First-principles data

formula & space group & system & functional & remark & mean bond-length relaxation (d_relaxed − d_ideal)/d_ideal from the ideal cut [%] & max. NW cross-sectional width (nucleus to nucleus) [Å] \\
\hline
Al₂Au & Fm3̄m, No. 225 & unsupported nanowire of diameter 0.59 nm with its axis along [100], made, 9 atoms/cell, cell formula Al₆Au₃ & r2SCAN meta-GGA & partly reconstructed from the ideal cut; magnetic here, unlike the bulk, perhaps spuriously & 0.5 & 4.3 \\
TaN & Fm3̄m, No. 225 & unsupported nanowire of diameter 0.78 nm with its axis along [110], made, 14 atoms/cell, cell formula Ta₇N₇ & r2SCAN meta-GGA & magnetic here, unlike the bulk, perhaps spuriously & -2.0 & 7.0 \\